First-principles data

formula	space group	functional	vibrational free energy F_vib at T = 50 K [meV/atom]	vibrational free energy F_vib at T = 100 K [meV/atom]	vibrational free energy F_vib at T = 200 K [meV/atom]	vibrational free energy F_vib at T = 298 K [meV/atom]	vibrational free energy F_vib at T = 600 K [meV/atom]	vibrational free energy F_vib at T = 1000 K [meV/atom]
Al2FeTeO8	#65	r²SCAN+U	87	86	82	72	11	-124
Al2Rb2Sb3	#12	r²SCAN+rVV10	23	15	-12	-51	-214	-489
LaCO	#12	r2SCAN	63	61	48	27	-75	-267
CsCl-type MgPd	Pm-3m	r2SCAN	33	30	11	-17	-148	-380
nickel ditelluride	#205	r2SCAN	22	17	-8	-44	-198	-463
WNa3O4F	#62	r2SCAN	57	54	41	18	-88	-285
Pd3Na2O4	#71	r2SCAN	58	57	47	29	-64	-244
SnRb2SbH	#11	r²SCAN+rVV10	42	33	4	-35	-196	-465